compound; space group; case; method; remark; result; observed
KGaBiSb2As; Pnma; -; r²SCAN+rVV10; -; "mass density 5.75 g/cm³; decomposition energy (negative if stable) 5 meV/atom; E_coh per atom 2.86 eV/atom"; -
MgAl2S4; Imma; -; r2SCAN meta-GGA; -; B_0 91 GPa; -
ScHfN₂; I4₁/amd; -; r2SCAN meta-GGA; -; atomic volume 11.4 Å³/atom; -
Ge₃Te₄; P-3m1; spin-restricted; r²SCAN+rVV10; -; ΔE_f -0.04 eV/atom; -
Pb₁₀Hf₃Sn₇O₃₀; R3; -; r²SCAN+rVV10; -; "rigidity modulus 28 GPa; Young's modulus E 70 GPa"; -
Cs₂Cu₂GeO₄; Fddd; -; r²SCAN+U; -; computed smallest direct band-gap energy E_g,dir 2.28 eV; -
(010) LiLa₃Y₃Al₃Se₁₄ surface; P1; -; r²SCAN+rVV10; perhaps lowered by a distortion; surface energy 0.63 J/m2; -
YAgO₂; P2₁/c; -; r2SCAN meta-GGA; -; atomic volume 14.5 Å³/atom; -
CaTiPd2Bi2; I-42d; -; r2SCAN meta-GGA; -; "mass density 8.66 g/cm³; decomposition energy (negative if stable) -11 meV/atom; E_coh per atom 3.91 eV/atom"; -
CaTeO3; Pnma; (110) surface; r2SCAN meta-GGA; -; surface energy 0.55 J/m2; -
TlPb₆BiNiSi₆O₂₁; R3c; -; HSE06 hybrid DFT; -; computed bandgap 3.69 eV; -
thulium(III) telluride; Fddd; -; r²SCAN+rVV10; -; ΔE_f -1.64 eV/atom; -
BiVO4; P21/c; -; r2SCAN meta-GGA; -; "mass density 7.22 g/cm³; decomposition energy (negative if stable) 76 meV/atom; E_coh per atom 5.09 eV/atom"; BiVO4 (pucherite, Pbcn): density = 6.63 g/cm³ (calculated from unit cell, X-ray)
copper metaborate; I-42d; -; r²SCAN+U; the magnetic order is undecided; net magnetic moment μ 0.10 μ_B/atom; -
Hf(TeO₃)₂; Pa-3; -; G₀W₀@r²SCAN (with r²SCAN's spin-orbit coupling added); -; "minimum vertical band gap from one-shot GW with spin-orbit coupling 5.68 eV; computed difference between the direct and fundamental band gaps (G0W0+SOC) 0.00 eV"; -
Zr₄Mo₃Tc₅; P-6m2; -; r2SCAN meta-GGA; -; "mass density 9.03 g/cm³; decomposition energy (negative if stable) 44 meV/atom; E_coh per atom 6.16 eV/atom; DOS(E_F) 1.14 per eV per atom"; -
SrAlSn; P-3m1; -; r2SCAN meta-GGA; -; ΔE_f -0.49 eV/atom; -
ordered BeTe₀.₇₅Se₀.₂₅; P-43m; -; r2SCAN meta-GGA; -; "rigidity modulus 45 GPa; Young's modulus E 110 GPa"; -
Ni₄VO₅; I4/m; temperature: 300; r²SCAN+U; -; "four-phonon contribution to the total scattering rate of heat-carrying phonons at 300 K (BTE, r2SCAN+U) 4.8 %; phonon mean free path at 50% cumulative lattice thermal conductivity at 300 K (BTE, r2SCAN+U) 84.3 nm; relative increase in r²SCAN+U κ_ph at T = 300 K with isotope scattering switched off 2.1 %"; -
BaAg₃AuCd; P-6m2; -; r2SCAN meta-GGA; -; atomic volume 23.2 Å³/atom; -
(10-11) NaLaFe₆Pt₂Sb₂₄ surface; R-3; spin-restricted; r2SCAN meta-GGA; -; surface energy 0.90 J/m2; -
(0001) NaLa₂BiSeS surface; R3m; -; r²SCAN+rVV10; -; surface energy 0.39 J/m2; -
HfTaN₂; P6₃/mmc; -; r2SCAN meta-GGA; -; "spin polarization of the current (negative for minority spin) 0.00 %; minimum directional plasma frequency 4.77 eV; largest plasma energy ħω_p along any direction 5.94 eV; resistivity–MFP product 10.0 10⁻¹⁶ Ω m²; resistivity times electron mean free path along the axis where the product is smallest 7.3 10⁻¹⁶ Ω m²; ρ_0λ along the worst transport axis 12.3 10⁻¹⁶ Ω m²"; -
(101) AgZn₂GaTe₄ surface; I-42m; -; r2SCAN meta-GGA; -; surface energy 0.38 J/m2; -